1. α-cristobalite SiO2(101) with 4.9 single silanols per nm², band of the antisymmetric Hf-Cl stretch of Cl bonded to Hf (one mode per cell) at the reacting site after the step Zr-O-H* + HfCl4 → Zr-O-HfCl3* + HCl (earlier: ZrCl4 binds at O-H and loses Cl as HCl, then H2O replaces the grafted group's Cl with OH, releasing HCl (three times)), 1.6 nm² cell: GGA-PBEsol (remark: such values missed their lab check in r2SCAN+rVV10; the product may have lower forms; less sure, as it couples to atoms that were held) harmonic frequency 304 1/cm